DFT results

formula	system	theory	remark	result
gaseous Ti(NH2)(NMe2)	name: amido(dimethylamido)titanium	ωB97X-D3(BJ)	a structure keeps a stray imaginary mode	zero-point energy correction 2.852 eV
reduced-density amorphous InGaZnO4 (ρ = 5.24 g cm⁻³)	Zn atom (bonded to 3 O; to 4 O without the defect; 1.85 Å from the defect) at an O vacancy (charge 0; the missing O was bonded to 2 In and 2 Zn; nearest metals In at 1.7 Å, Zn at 1.9 Å, In at 2.1 Å, Zn at 2.1 Å and Ga at 3.4 Å)	DFT (r2SCAN)	such values missed their lab check; a learned potential made the glass	QCC C_Q for Zn-67 25.4 MHz; quadrupolar asymmetry parameter η_Q 0.64
vapor-phase ligand redistribution TaCl5 + Al(N(CH3)2)3 → Ta(N(CH3)2)Cl4 + Al(N(CH3)2)2Cl	-	PW6B95-D3(BJ)//ωB97X-D3(BJ)	not checked against measurements; a lower saddle may exist	298 K enthalpy of the transition structure for elementary step 2 of 2 on the singlet PES relative to infinitely separated reactants -83.7 kJ mol⁻¹
Si	Sn(Si)-Zn(Si), charge -1, spin 1/2, about C3v symmetry, nucleus: Si with 4 Si at 2.35 to 2.36 Å, 5.89 Å from the atom with the most spin, mean of 3 alike	hybrid DFT (HSE06)	the isotropic part lacks core polarization	isotropic part of the ²⁹Si hyperfine tensor -19.2 MHz; anisotropic HF interaction constant b for ²⁹Si (defined by A∥ = a + 2b) -3.92 MHz